First-principles data

formula & symmetry & system & method & electron affinity [eV] & expt. \\
\hline
SrMg2O3 & #71 & (011) surface plane, half a plane of Sr termination above O, from the bulk band edges & HSE06 & -0.64 & - \\
PbCl2-type barium bromide chloride & #62 & (100) surface plane, Cl termination above Br, from the bulk band edges & HSE06 & 2.53 & - \\
RbZn4(BO3)3 & #13 & (001) surface plane, half a plane of RbBO termination above O, from the bulk band edges & r2SCAN & 2.06 & - \\
RbAgUS3 & Cmcm & (001) surface, ending in RbAgS over S, from the bulk band edges & r²SCAN+rVV10 & 3.29 & - \\
BaYAgO3 & P21/m & (011) surface, ending in Ba over O and AgO, from the bulk band edges & HSE06 & 0.49 & - \\
Ba2LaMoO6 & #12 & (11-1) surface plane, O termination above LaMoO2, from the bulk band edges & r²SCAN+U & 2.80 & - \\
ordered ZnSe0.25S0.75 & #160 & (10-116) surface plane, Zn4SeS3 termination above Zn4SeS3, from the bulk band edges & HSE06 & 3.57 & - \\
ordered Ga1.5Al0.5O3 & #148 & (01-12) surface plane, 2 O termination above GaAl, 2 O and 2 Ga, from the bulk band edges & HSE06 & 3.87 & - \\
Cs3SbS4·H2O & #14 & (001) surface plane, Cs termination above S, from the bulk band edges & HSE06 & 1.61 & - \\
β-Ag8SnSe6 & - & (110) surface plane, Se termination above Ag, Ag and Ag, from the bulk band edges & HSE06 & 5.00 & - \\
K2CdSb(SH)S3 & #2 & (011) surface plane, SH termination above K, from the bulk band edges & r²SCAN+rVV10 & 2.07 & - \\
Sr2Ni(SeO3)3 & #2 & (001) surface plane, O termination above Se, O, O and O, from the bulk band edges & HSE06 & 3.04 & - \\
lanthanum indate & #185 & (21-30) surface plane, half a plane of O termination above 0.5 In (out of LaInO), half a plane of O, LaIn0.5O2 (out of LaInO3) and LaInO3, from the bulk band edges & HSE06 & 2.72 & - \\
RbCuO2 & #63 & (010) surface plane, Rb termination above 2 O, from the bulk band edges & HSE06 & 1.37 & - \\
ZnBe3O4 & #121 & (110) surface plane, O termination above 2 Be, from the bulk band edges & HSE06 & 1.93 & - \\
Aurivillius-phase strontium bismuth tantalate & #36 & (110) surface plane, BiO termination above O, from the bulk band edges & r2SCAN & 3.87 & SrBi2Ta2O9 (Cmc21): electron affinity = 3.4 eV (film, XPS) \\
CdZnGe2P4 & #82 & (110) surface plane, P termination above ZnGe, from the bulk band edges & r2SCAN & 4.16 & - \\
Be2Si2As3P & #5 & (11-1) surface plane, SiAs termination above BeAs, from the bulk band edges & HSE06 & 4.08 & - \\
BaAg2SiSe4 & #121 & (100) surface plane, 2 Se termination above BaAg2Si, from the bulk band edges & HSE06 & 3.91 & - \\
RbCrI3 & #15 & (001) surface plane, Rb termination above 2 I, from the bulk band edges & HSE06 & 3.08 & - \\
C4H4CdN4O6 & #14 & (100) surface plane, half a plane of O termination above N, O, O, O, H, H, half a plane of O and H, from the bulk band edges & HSE06 & 4.37 & - \\
SrCaTi2O6 & #26 & (010) surface plane, 2 O termination above O, from the bulk band edges & r2SCAN & 3.58 & - \\
Sr3Si2As4 & #15 & (11-1) surface plane, SrAs termination above Sr, from the bulk band edges & r²SCAN+rVV10 & 1.59 & - \\
CoSn2O5 & #63 & (001) surface plane, CoO termination above O, from the bulk band edges & HSE06 & 3.54 & - \\
CaCuO2 & Cmmm & (111) surface, ending in half a plane of O over O and CaCu, from the bulk band edges & r2SCAN & 4.24 & - \\
Sr2VN3 & #15 & (021) surface plane, Sr termination above N, Sr (out of SrN), N (out of SrN), V, N and SrN, from the bulk band edges & HSE06 & 0.43 & - \\
InV2O6 & C2 & (010) surface, ending in V over 2 O, from the bulk band edges & HSE06 & 6.71 & - \\
bismuth niobate & #36 & (110) surface plane, O termination above Bi, O and O, from the bulk band edges & HSE06 & 3.52 & - \\
Sr3Ta2O8 & #15 & (110) surface plane, SrO2 termination above O, from the bulk band edges & HSE06 & 0.07 & - \\
NiO & Fm-3m & (100) surface, ending in NiO over NiO, from the bulk band edges & r²SCAN+U & 1.85 & NiO (Fm-3m): electron affinity = 1.8 eV \\
zirconium trisulfide & #11 & (102) surface plane, S termination above S, Zr, S, S, S and S, from the bulk band edges & r²SCAN+rVV10 & 4.66 & - \\
dithallium tritelluride & #15 & (100) surface plane, Tl termination above Te, from the bulk band edges & HSE06 & 3.51 & - \\